- Sr2Zn4AlGe3 in P-4m2, no. 115: DFT-r2SCAN imaginary part of the dielectric constant due to interband transitions at 3 eV 21, imaginary part of the dielectric constant due to interband transitions at 5 eV 6.4